Calculations on the recoil ejection of NH2 from the surface of amorphous Si2N2O with 1.7 NH2, 3.4 OH and 3.4 NH per nm² (NH2 with 1 N-Si bond to the surface given a translational kick straight out along the normal, its N starting 0.66 Å under the highest atom, in a 1.18 nm² cell at 0 K) with DFT (r2SCAN) (remark: a learned potential made the glass) yield a length of its N-Si bond to the surface (before the kick) of 1.71 Å, a mean N-H bond length within the group (before the kick) of 1.01 Å, a total Bader charge of the group (before the kick) of -0.76 e, a Bader charge of the kicked N (before the kick) of -1.63 e and a mean Bader charge of the Si bonded to it (before the kick) of 3.16 e.